| Crystal | System | Functional | Remark | sum of migration energy along [-101] and any defect formation energy [eV] | sum of migration energy along [1-21] and any defect formation energy [eV] | Activation energy difference relative to bulk diffusion, along the easiest direction [eV] | Segregation-corrected activation energy difference, Q$_{gb}$ + E$_{seg}$ − Q$_{bulk}$ (easiest direction) [eV] |
|---|---|---|---|---|---|---|---|
| Cl diffusion along the coincidence interface of Rh(111) with TiN(001) | matched at 16:11 surface cells, rotated by 4.3°, TiN strained by 2.4% and -0.8% | PBEsol | the same calculation in r2SCAN missed its lab check; an idealized interface | 2.20 | 2.20 | -0.97 | -2.70 |